DFT results

Formula, Case, Method, Remark, kB T² d ln k_des/dT for the gaseous product at 250 °C [eV], log10(k_des/s⁻¹) of the gaseous product at 250 °C
amorphous SiO2 with 4.1 OH per nm², "reaction [C4H9O3P]H* + Hf(NMe2)4 → [C4H9O3P]Hf(NMe2)3* + HNMe2 (Hf(NMe2)4 = tetrakis(dimethylamido)hafnium) at a full inhibitor layer of butylphosphonic acid (bound by BuPO3H2 + OH* → PC4H10O3* + H2O; 3.4 per nm²), less one molecule per cell,, 1.45 nm² cell, gas at 10 Pa", transition-state theory on rev-vdW-DF2//r2SCAN+rVV10, not checked against measurements; a chelated product may be lower; an upper limit; one patch of a glass that a learned potential made; the slab has a lower form; with estimated vibrations, 0.74, 9.7